First-principles data

compound & space group & case & functional & remark & computed band gap [eV] & experiment \\
\hline
monoclinic La$_{8}$P$_{4}$S$_{2}$Se & C2/m & - & r2SCAN+D4 & - & 0.00 & - \\
CsRbLiCdF6 & F-43m, #216 & - & PBEsol & - & 0.00 & - \\
Cs$_{2}$Se (cesium selenide) & - & (010)-oriented film, thickness of about 10 Å, with substitution of the outermost Cs by Rb & LDA & - & 1.62 & - \\
Sr2Zn4AlSn3 & P-4m2 & - & PBEsol & - & 0.00 & - \\
Nb4GaGe & P4/mcc & (101) surface, 6.0 Å film & vdW-DF2 & - & 0.00 & - \\
rhombohedral BaOsF$_{6}$ (barium osmium fluoride) & R-3 & (11-20) facet, 7.5 Å thin film & HISS & - & 3.55 & - \\
MgLa2IrO6 & - & (010) film, about 8 Å thick, with Se for the outermost O & PBEsol & - & 0.00 & - \\
monoclinic Ag$_{2}$PbBr$_{4}$ (silver lead bromide) & C2/m & - & MS2 & - & 2.57 & - \\
tetragonal PdAgSn$_{4}$ intermetallic & P4/mmm & (101) facet, 3.8 Å thin film & PBEsol & - & 0.00 & - \\
hexagonal MnNi$_{5}$ intermetallic & P-62m & (10-10) facet, 11.1 Å thin film & HSE06 & - & 0.00 & - \\
tetragonal Cu$_{2}$FeSnS$_{4}$ (copper iron tin sulfide) & P-42m & - & r2SCAN & doubtful: the gap is so narrow that the bands may be crossed or inverted & 0.12 & Cu2FeSnS4 (I-42m): optical gap 1.33 eV (powder, solvothermal spheres 0.4-0.6 um, approximate value) \\
Y6P2Sb3As & Cm & - & r2SCAN & - & 0.00 & - \\
Sc5Ag4In & P4/mmm & (110) surface, 7.2 Å film & r2SCAN & - & 0.00 & - \\
hexagonal Zr$_{6}$PdTe$_{2}$ (zirconium palladium telluride) & P-62m & (10-10) facet, 20.0 Å thin film & HISS & - & 0.00 & - \\
Ga5AlN3As3 & P31m & (10-10) surface, 5.3 Å film & HISS & - & 1.84 & - \\
orthorhombic TaNbO$_{5}$ (tantalum niobium oxide) & Pmc2$_{1}$ & - & PBE0 & - & 4.85 & - \\